Calculated properties

moissanite-6H (carborundum), Si_{i}^{×} defect, 48-atom supercell
functional: GGA-PBE
max. displacement of host atoms: 0.212 angstrom

W2Mo2Se7Te (space group P3m1), neutral Te interstitial, 36-atom cell
functional: PBE+D3(BJ)
max. displacement of host atoms: 1.844 angstrom

β-titanous chloride (space group P63/mcm), Cl_{i}^{×} defect, 24-atom supercell
functional: PBE+D3(BJ)
max. displacement of host atoms: 1.897 angstrom

MgTe (space group F-43m), neutral Li interstitial, 32-atom cell
functional: DFT-LDA
max. displacement of host atoms: 0.085 angstrom

δ-Pd2Al3 (space group P-3m1), neutral O interstitial, 30-atom cell
functional: GGA-PBEsol
max. displacement of host atoms: 0.359 angstrom

CsKAg4Cl4IBr (space group Pm), H_{i}^{×} defect, 24-atom supercell
functional: GGA-PBEsol
max. displacement of host atoms: 1.900 angstrom

ordered CdS0.5Se0.5 (space group Cm), S_{i}^{×} defect, 36-atom supercell
functional: r²SCAN
max. displacement of host atoms: 1.140 angstrom

Sn2GeSiO8 (space group Pmmm), V_{O}^{×} defect (next to 1 Si), 24-atom supercell
functional: GGA-PBE
max. displacement of host atoms: 0.337 angstrom

diamond-cubic germanium, Ge_{i}^{×} defect, 32-atom supercell
functional: GGA-PBEsol
max. displacement of host atoms: 0.156 angstrom

anatase iridium(IV) oxide, H_{i}^{×} defect, 30-atom supercell
functional: r²SCAN
max. displacement of host atoms: 0.311 angstrom

NbCrN (space group P4/nmm), H_{i}^{×} defect, 24-atom supercell
functional: GGA-PBE
max. displacement of host atoms: 0.077 angstrom

manganous sulfide (space group I-4m2), O_{i}^{×} defect, 32-atom supercell
functional: GGA-PBE
max. displacement of host atoms: 0.338 angstrom

CuAl2-type Zr2Ni, C_{i}^{×} defect, 24-atom supercell
functional: GGA-PBE
max. displacement of host atoms: 0.423 angstrom

ZrSSe (space group C2/m), Zr_{i}^{×} defect, 36-atom supercell
functional: r2SCAN+D3(BJ)
max. displacement of host atoms: 0.128 angstrom

Ti2CSi (space group Pmm2), V_{Ti}^{×} defect (12-fold site), +0.8% biaxial epitaxial strain on (001) (ordered-phase indexing), 32-atom simulation cell
functional: GGA-PBEsol
max. displacement of host atoms: 0.372 angstrom

ordered Sn0.125Ge0.75Si0.125 (space group P3m1), Ge_{i}^{×} defect, 32-atom supercell
functional: r²SCAN
max. displacement of host atoms: 1.893 angstrom

B27 titanium monosilicide, B_{i}^{×} defect, 32-atom supercell
functional: GGA-PBE
max. displacement of host atoms: 0.233 angstrom

HfSi5N8 (space group I-4), neutral N interstitial, 28-atom cell
functional: GGA-PBEsol
max. displacement of host atoms: 0.865 angstrom

InCu7O4 (space group C2/m), In_{i}^{×} defect, 36-atom supercell
functional: r²SCAN
max. displacement of host atoms: 2.454 angstrom

La5Sn3 (space group P63/mcm), H_{i}^{×} defect, 32-atom supercell
functional: r²SCAN
max. displacement of host atoms: 0.015 angstrom

ordered Hf0.5Ti0.5N (space group P4/mmm), N_{i}^{×} defect, 32-atom supercell
functional: GGA-PBEsol
max. displacement of host atoms: 0.672 angstrom

rock-salt SrO (space group Fm-3m), neutral H interstitial, 32-atom cell
functional: GGA-PBE
max. displacement of host atoms: 0.246 angstrom

α-tungstia (space group P4/nmm), H_{i}^{×} defect, (001)-oriented, in-plane biaxial strain of -0.8%, supercell size 32 atoms
functional: DFT-LDA
max. displacement of host atoms: 0.004 angstrom

ordered In0.5Al0.5N (space group P3m1), In_{i}^{×} defect, 36-atom supercell
functional: GGA-PBEsol
max. displacement of host atoms: 1.393 angstrom